Simulation summary

[linear response in PBEsol] Ta4SiP (P4/mcc): electron-phonon coupling constant = 0.64
[linear response in r2SCAN] LiPdCuSi (F-43m): electron-phonon coupling constant = 0.46